Computed values

According to r²SCAN+D3(BJ)-ATM, BaSrOsH₆ (F-43m) has a ΔE_f of -0.68 eV per atom. At the SevenNet-l3i5 (machine-learned potential) level, PdZnSb₂ (P-3m1) shows a ΔE_f of -0.27 eV per atom. At the optB86b-vdW level, Sr₂Co₂GaGe (P4mm) shows a ΔE_f of -0.33 eV per atom. According to revTPSS, HfTaCu (P4/nmm) (remark: doubtful: it includes the strain energy of another functional's geometry) has a ΔE_f of 0.08 eV per atom. According to RPA@r²SCAN, H3OI (R3m) has a ΔE_f of -0.68 eV per atom. At the HSE06 level, NaCaLaCl₆ (P3) shows a ΔE_f of -2.44 eV per atom. At the RPA@r²SCAN level, Hf2ZrIn (P4/mmm) shows a ΔE_f of -0.11 eV per atom. According to MS2, GaAlSb₂ (P2₁/m) (remark: doubtful: it includes the strain energy of another functional's geometry) has a ΔE_f of -0.06 eV per atom. At the r2SCAN level, In₂MnCuF₆ (Fm-3m) (remark: doubtful) shows a ΔE_f of -2.12 eV per atom. According to PET-OMat-S (machine-learned potential), Ge₅Si₃ (P-43m) has a ΔE_f of 0.02 eV per atom. According to rVV10, Pt₃SSe₅ (R3) has a ΔE_f of -0.37 eV per atom. According to r2SCAN, Li₅PS (P4/mmm) has a ΔE_f of -1.08 eV per atom. At the LDA level, LaSc₂Mg₃ (P4/mmm) shows a ΔE_f of -0.04 eV per atom. According to r2SCAN, Na₃CrH₆ (R-3) has a ΔE_f of -0.26 eV per atom. At the r2SCAN level, MgTaAu₂ (Pmmm) shows a ΔE_f of -0.27 eV per atom. At the optB86b-vdW level, HfTa₄NbC₆ (P3m1) shows a ΔE_f of -0.76 eV per atom. According to r2SCAN, LiAgTe (Cmme) has a ΔE_f of -0.58 eV per atom. At the PBEsol level, MgBe₃Se₄ (P-43m) shows a ΔE_f of -0.83 eV per atom. According to r2SCAN, Ti₃Ge (Pm-3m) has a ΔE_f of -0.42 eV per atom. At the PBEsol level, NbIn₃ (I4/mmm) shows a ΔE_f of 0.01 eV per atom. At the r2SCAN level, ZrTi₂PdO (I4/mcm) shows a ΔE_f of -1.45 eV per atom. According to LDA, Ga₄N₂PSb (Cm) (remark: doubtful: it includes the strain energy of another functional's geometry) has a ΔE_f of -0.12 eV per atom. According to PBEsol, Cd₄PbSTe₄ (R3m) has a ΔE_f of -0.33 eV per atom. According to r2SCAN, PtPbSe (Pca21) has a ΔE_f of -0.45 eV per atom.